Calculated properties

Within MACE-MPA-0 (machine-learned potential), Mg$_2$GeSi$_2$O$_8$(001) (C2/m) (22.9 Å film) is found to have a surface energy σ of 1.31 J/m².
The (001) surface of GaAl4N5 (Immm) (14.4 Å film) was studied in PET-OMAD-S (machine-learned potential), where its surface energy σ equals 3.28 J/m².
AgCuGeSe$_3$(010) (Cc) (18.1 Å film) was studied in DFT (r2SCAN), where its surface energy σ equals 0.35 J/m².
CdZn$_2$S$_3$(100) (Imm2) (9.7 Å film) was studied in vdW-DF3-opt2 (remark: doubtful: it includes the strain energy of another functional's geometry), where its surface energy σ equals 0.57 J/m².